First-principles data

Within GW (G₀W₀@r2SCAN), HfO2 (P42/nmc) is found to have a theoretical direct gap Eg,dir of 6.425 eV. Experiment gives HfO2 (phase not stated) a smallest direct gap of 5.9 eV.
Within r²SCAN, Na incorporated on the Ca sublattice (site 2 of 3) in rhombohedral Ca3Gd4O9 (R3, #146) (1/6 substitution) is found to have a total spin moment per cell of 55 μB and a largest atomic spin magnetic moment of 6.919 μB.
Within HSE06, a neutral Cu vacancy (site 2 of 4) in tetragonal Pt2AuCu9 (P4/mmm, #123) (48-atom host supercell) is found to have a DOS near EF (about ±0.4 eV) of 0.214 states/eV per atom.
The (110) face of orthorhombic MgZn3O4 (Cmcm, #63) (film 11.0 angstroms in thickness) was studied in vdW-DF2 (remark: doubtful: it includes the strain energy of another functional's geometry), where its surface energy per unit area equals 0.97 J m-2.
The (100) face of monoclinic In2Ga2S3Se3 (C2, #5) (film 14.3 angstroms in thickness) was studied in PET-OMAD-S (machine-learned potential), where its surface energy per unit area equals 0.30 J m-2.
The (110) face of monoclinic W5Ag2 (C2/m, #12) (film 4.4 angstroms in thickness) was studied in HSE06 (remark: doubtful: it includes the strain energy of another functional's geometry), where its surface energy per unit area equals 2.87 J m-2.
Within PET-OMat-S (machine-learned potential), the (100) surface of YRu2Ge2 (I4/mmm) (6.3 Å film) is found to have a surface energy per unit area of 1.85 J m-2.
A neutral native O interstitial in rhombohedral KTe3O6F (R-3, #148) (44-atom supercell, referenced to the pure elements) was studied in HSE06, where its ΔEf equals 0.47 eV.